First-principles data

We ran rev-vdW-DF2 on Mo(111) with one top-layer Mo atom replaced by Ti and found that its vertical offset of Ti above the highest atoms of the clean substrate is 0.10 angstrom, its distance of Ti from the ideal lattice position is 0.10 angstrom, its d_min(Ti–Mo) is 2.55 angstrom, its Ti Bader charge is 0.83 e and its largest shift in a host atom's position is 0.04 angstrom.